Compound; Space group; Functional; Remark; Magnetization M [μB/atom]
CuPdP2O7; Cc; r²SCAN+rVV10; -; 0.00
BaPrZnSbO6; Pc; r²SCAN; 4f moments left out; 0.00
O₅Pt₂W; P1; r²SCAN; -; 0.00
MgZnNiPtS4; Pm; r²SCAN+rVV10; -; 0.00